With optB86b-vdW, we obtain for a 4-layer stack of BN in Ab Bc Ab Ba stacking (sites lettered from the bottom, anions in capitals) (remark: not checked against measurements; this method probably binds layers somewhat too strongly) a binding energy per pair of adjacent layers of 25.29 meV/Å².